Computed values

| formula | symmetry | method | result |
|---|---|---|---|
| monoclinic Na2PtH8 | #12 | r²SCAN | Vzz(Na) -0.103 ×10²¹ V/m²; electric field gradient asymmetry η at the sodium nucleus 0.97; absolute value of the nuclear quadrupole coupling constant of sodium 0.260 MHz; highest zero-field quadrupole resonance frequency of the Na nuclei 0.149 MHz |
| Ru2HfAl | Fm-3m | r²SCAN | volume-normalized absorption cross section of a small nanosphere in water (400–700 nm) 12 μm²/μm³; volume-normalized absorption cross section of a small nanosphere in water (700–1350 nm) 9.1 μm²/μm³ |
| triclinic Hg3Sb2At2 | #2 | r2SCAN+rVV10 | mean atoms-in-molecules (AIM) charge on Hg 0.05 e; mean atoms-in-molecules (AIM) charge on Sb 0.20 e; mean atoms-in-molecules (AIM) charge on At -0.27 e |
| rhombohedral LaNiPtAl | #160 | r²SCAN | Vzz(La) -14.2 ×10²¹ V/m²; electric field gradient asymmetry η at the lanthanum nucleus 0.00; absolute value of the nuclear quadrupole coupling constant of lanthanum 70.8 MHz; highest zero-field quadrupole resonance frequency of the La nuclei 15.2 MHz; Vzz(Ni) 3.40 ×10²¹ V/m²; electric field gradient asymmetry η at the nickel nucleus 0.00 |